Calculated properties

With r2SCAN meta-GGA, we obtain for CaRuSi [P4/nmm] an incompressibility of 73 GPa. Calculations on PdCu₃ [R3̄m] with r2SCAN meta-GGA yield an incompressibility of 168 GPa. With r²SCAN+rVV10, we obtain for Sc₅Tl₄ [P6₃/mcm] an incompressibility of 74 GPa. Calculations on AgMg₂GaS₄ [Pmn2₁] with r2SCAN meta-GGA yield an incompressibility of 63 GPa.